First-principles data

| Crystal | Space group | Theory | Remark | ΔEf [eV/atom] |
|---|---|---|---|---|
| NaLi5Cl4Br2 | C2/m, monoclinic | PBEsol | - | -1.8 |
| Sn3S4Se2 | C2/m, monoclinic | PBE | doubtful: it includes the strain energy of another functional's geometry | -0.3 |